{"compound": "amorphous InGaZnO4 with a low mass density of 5.53 g cm⁻³", "system": "O atom (bonded to 2 In, 1 Ga and 1 Zn; 3.28 Å from the defect) at interstitial H (charge -1; as a hydroxyl; nearest metals Zn at 2.4 Å, Zn at 2.6 Å, In at 2.8 Å, Zn at 3.2 Å and In at 3.3 Å)", "method": "HSE06 on r2SCAN geometries", "remark": "such values missed their lab check; a learned potential made the glass; metals trap two of the electrons, and in HSE06 such forms are almost never as stable as charge +1", "C_Q (e²qQ/h) of ¹⁷O [MHz]": 3.91}